According to PBEsol, Ag2SOH2 (Pmn2_1, #31) has a crystallographic density Dx of 5.350 g/cc, a mean NN distance of 1.519 angstrom, a unit-cell parameter a of 6.179 angstrom, a lattice parameter b of 5.385 angstrom, a unit-cell edge length c of 4.958 angstrom and a ⟨d⟩ from the Ag site to its 2 NNs of 2.305 angstrom.

At the HSE06 level, Sc2InGaN4 (Pm, #6) shows a crystallographic density Dx of 4.981 g/cc, a mean NN distance of 2.032 angstrom, a unit-cell parameter a of 5.320 angstrom, a lattice parameter b of 3.447 angstrom, a unit-cell edge length c of 6.006 angstrom and a lattice parameter β (conventional cell) of 90.07 degrees.

According to r2SCAN, CsRbCaCl2Br2 (I4mm, #107) has a crystallographic density Dx of 3.172 g/cc, a mean NN distance of 2.984 angstrom, a unit-cell parameter a of 5.369 angstrom, a unit-cell edge length c of 17.77 angstrom, an average nearest-neighbor distance around Rb (CN = 9) of 3.691 angstrom and an average nearest-neighbor distance around Cs (CN = 9) of 3.729 angstrom.

According to r2SCAN+rVV10, Hf3SnSe5Te3 (P3m1, #156) has a crystallographic density Dx of 7.174 g/cc, a mean NN distance of 2.755 angstrom, a unit-cell parameter a of 3.849 angstrom, a unit-cell edge length c of 25.83 angstrom and a ⟨d⟩ from the Sn site to its 6 NNs of 2.806 angstrom.

At the r2SCAN level, LuInC3N6 (R3c, #161) shows a crystallographic density Dx of 4.217 g/cc, a mean NN distance of 1.409 angstrom, a unit-cell parameter a of 6.190 angstrom, a unit-cell edge length c of 29.18 angstrom, an average nearest-neighbor distance around Lu (CN = 6) of 2.296 angstrom and an average nearest-neighbor distance around In (CN = 6) of 2.251 angstrom.

At the PBEsol level, SrAlZn2Si2 (P-3m1, #164) shows a crystallographic density Dx of 4.484 g/cc, a mean NN distance of 2.653 angstrom, a unit-cell parameter a of 4.288 angstrom, a unit-cell edge length c of 7.010 angstrom and a ⟨d⟩ from the Al site to its 12 NNs of 2.825 angstrom.

At the r2SCAN level, Ca4AlCo3O10 (Cm, #8) shows a crystallographic density Dx of 4.121 g/cc, a mean NN distance of 1.929 angstrom, a unit-cell parameter a of 7.522 angstrom, a lattice parameter b of 14.92 angstrom, a unit-cell edge length c of 5.196 angstrom and a lattice parameter β (conventional cell) of 133.6 degrees.

At the r2SCAN level, MgMnNi4Au2N2 (I4/mmm, #139) (remark: not the ground state) shows a crystallographic density Dx of 10.40 g/cc, a mean NN distance of 2.090 angstrom, a unit-cell parameter a of 5.408 angstrom, a unit-cell edge length c of 8.034 angstrom, an average nearest-neighbor distance around Mg (CN = 2) of 2.107 angstrom and an average nearest-neighbor distance around Mn (CN = 2) of 1.910 angstrom.

According to r2SCAN, Ag2CdGeSeSTe2 (Cm, #8) has a crystallographic density Dx of 5.631 g/cc, a mean NN distance of 2.478 angstrom, a unit-cell parameter a of 8.429 angstrom, a lattice parameter b of 8.771 angstrom, a unit-cell edge length c of 7.410 angstrom and a lattice parameter β (conventional cell) of 124.3 degrees.

According to r2SCAN, Ba2CdF6 (Immm) has a crystallographic density Dx of 5.331 g/cc, a mean NN distance of 2.435 angstrom, a unit-cell parameter a of 4.219 angstrom, a lattice parameter b of 5.966 angstrom, a unit-cell edge length c of 12.40 angstrom and a ⟨d⟩ from the Cd site to its 8 NNs of 2.414 angstrom.

According to r2SCAN, Zr2Sb2S (I4/mmm, #139) has a crystallographic density Dx of 4.027 g/cc, a mean NN distance of 2.568 angstrom, a unit-cell parameter a of 5.571 angstrom, a unit-cell edge length c of 12.17 angstrom and a ⟨d⟩ from the Sb site to its 4 NNs of 2.866 angstrom.

According to HSE06, Cd2HgZnS3Se (Pm) has a crystallographic density Dx of 5.544 g/cc, a mean NN distance of 2.474 angstrom, a unit-cell parameter a of 6.738 angstrom, a lattice parameter b of 4.113 angstrom, a unit-cell edge length c of 7.198 angstrom and a lattice parameter β (conventional cell) of 90.34 degrees.

At the r2SCAN level, Bi4P2Se3S (Cm, #8) shows a crystallographic density Dx of 7.101 g/cc, a mean NN distance of 2.577 angstrom, a unit-cell parameter a of 10.97 angstrom, a lattice parameter b of 4.084 angstrom, a unit-cell edge length c of 13.17 angstrom and a lattice parameter β (conventional cell) of 112.4 degrees.

At the PBEsol level, Al2PSb (C2/m, #12) shows a crystallographic density Dx of 4.449 g/cc, a mean NN distance of 2.610 angstrom, a unit-cell parameter a of 6.335 angstrom, a lattice parameter b of 3.686 angstrom, a unit-cell edge length c of 6.956 angstrom and a lattice parameter β (conventional cell) of 108.2 degrees.

According to r2SCAN, Sr3Lu2Ag2O5Se2 (I4/mmm, #139) has a crystallographic density Dx of 6.920 g/cc, a mean NN distance of 2.437 angstrom, a unit-cell parameter a of 4.277 angstrom, a unit-cell edge length c of 27.99 angstrom and a ⟨d⟩ from the Lu site to its 5 NNs of 2.139 angstrom.

According to r2SCAN, ZrTiNb2N4 (Pmm2) has a crystallographic density Dx of 7.372 g/cc, a mean NN distance of 2.189 angstrom, a unit-cell parameter a of 3.011 angstrom, a lattice parameter b of 5.440 angstrom, a unit-cell edge length c of 5.239 angstrom and a ⟨d⟩ from the Ti site to its 6 NNs of 2.194 angstrom.

According to PBEsol, Ti4CdAg (P4/mmm, #123) has a crystallographic density Dx of 6.657 g/cc, a mean NN distance of 2.801 angstrom, a unit-cell parameter a of 2.845 angstrom, a unit-cell edge length c of 12.69 angstrom and a ⟨d⟩ from the Cd site to its 12 NNs of 3.003 angstrom.

According to r2SCAN, YGaSi2 (P4/mmm, #123) has a crystallographic density Dx of 4.869 g/cc, a mean NN distance of 2.951 angstrom, a unit-cell parameter a of 4.208 angstrom, a unit-cell edge length c of 4.137 angstrom and a ⟨d⟩ from the Si site to its 12 NNs of 2.959 angstrom.

According to PBEsol, FeCo4Zn3 (P4/mmm, #123) (remark: doubtful) has a crystallographic density Dx of 9.011 g/cc and a unit-cell edge length c of 11.30 angstrom.

According to r2SCAN, Cu2PdZn3 (P4/mmm, #123) has a crystallographic density Dx of 9.174 g/cc, a mean NN distance of 2.549 angstrom, a unit-cell parameter a of 2.973 angstrom, a unit-cell edge length c of 8.797 angstrom and a ⟨d⟩ from the Cu site to its 8 NNs of 2.534 angstrom.

At the r2SCAN+rVV10 level, V2O2IBr3 (P1, #1) shows a crystallographic density Dx of 4.642 g/cc, a mean NN distance of 2.109 angstrom, a unit-cell parameter a of 3.732 angstrom, a lattice parameter b of 7.010 angstrom, a unit-cell edge length c of 7.370 angstrom and a ⟨d⟩ from the V site to its 2 NNs of 1.866 angstrom.

According to PBEsol, PdPt2Te6 (R-3, #148) has a crystallographic density Dx of 9.644 g/cc, a mean NN distance of 2.692 angstrom, a unit-cell parameter a of 6.999 angstrom, a unit-cell edge length c of 15.37 angstrom, an average nearest-neighbor distance around Pd (CN = 6) of 2.701 angstrom and an average nearest-neighbor distance around Pt (CN = 6) of 2.694 angstrom.

According to r2SCAN, V2Pb (I4/mmm, #139) has a crystallographic density Dx of 10.33 g/cc, a mean NN distance of 2.663 angstrom, a unit-cell parameter a of 3.300 angstrom, a unit-cell edge length c of 9.121 angstrom and a ⟨d⟩ from the V site to its 14 NNs of 2.959 angstrom.

According to r2SCAN, BaZnGa2Ge (I-4m2) has a crystallographic density Dx of 6.210 g/cc, a mean NN distance of 2.800 angstrom, a unit-cell parameter a of 4.574 angstrom, a unit-cell edge length c of 10.60 angstrom and a ⟨d⟩ from the Ge site to its 4 NNs of 2.656 angstrom.

According to r2SCAN, CdSnBr6 (R-3) has a crystallographic density Dx of 4.901 g/cc, a mean NN distance of 2.660 angstrom, a unit-cell parameter a of 6.729 angstrom, a unit-cell edge length c of 18.42 angstrom and a ⟨d⟩ from the Sn site to its 6 NNs of 2.640 angstrom.

According to r2SCAN, LaAgPdAu (Pmmm) has a crystallographic density Dx of 10.77 g/cc, a mean NN distance of 2.999 angstrom, a unit-cell parameter a of 3.846 angstrom, a lattice parameter b of 4.602 angstrom, a unit-cell edge length c of 4.794 angstrom and a ⟨d⟩ from the Ag site to its 12 NNs of 3.132 angstrom.

At the PBEsol level, CaZn2GaSi (I4mm, #107) shows a crystallographic density Dx of 5.013 g/cc, a mean NN distance of 2.582 angstrom, a unit-cell parameter a of 4.097 angstrom, a unit-cell edge length c of 10.61 angstrom and a ⟨d⟩ from the Ca site to its 16 NNs of 3.243 angstrom.

According to r2SCAN, Ca2NiPd (Fm-3m, #225) has a crystallographic density Dx of 4.939 g/cc, a mean NN distance of 2.992 angstrom, a unit-cell parameter a of 6.909 angstrom and a ⟨d⟩ from the Ni site to its 8 NNs of 2.992 angstrom.

According to r2SCAN, HfTiPd2W2 (Imm2, #44) has a crystallographic density Dx of 13.12 g/cc, a mean NN distance of 2.681 angstrom, a unit-cell parameter a of 5.043 angstrom, a lattice parameter b of 5.206 angstrom, a unit-cell edge length c of 7.783 angstrom and a ⟨d⟩ from the Pd site to its 6 NNs of 2.640 angstrom.

At the r2SCAN level, Au2AgSb2Sn (P-4m2, #115) shows a crystallographic density Dx of 9.816 g/cc, a mean NN distance of 2.874 angstrom, a unit-cell parameter a of 4.625 angstrom, a unit-cell edge length c of 6.833 angstrom and a ⟨d⟩ from the Sb site to its 10 NNs of 3.142 angstrom.

According to r2SCAN, LaRhBiO6 (P312, #149) has a crystallographic density Dx of 6.964 g/cc, a mean NN distance of 2.047 angstrom, a unit-cell parameter a of 5.404 angstrom, a unit-cell edge length c of 5.156 angstrom and a ⟨d⟩ from the Rh site to its 6 NNs of 1.978 angstrom.

According to r2SCAN+D3(BJ), MoVS3Se (P3m1, #156) has a crystallographic density Dx of 4.884 g/cc, a mean NN distance of 2.399 angstrom, a unit-cell parameter a of 3.205 angstrom, a unit-cell edge length c of 12.31 angstrom and a ⟨d⟩ from the Mo site to its 6 NNs of 2.456 angstrom.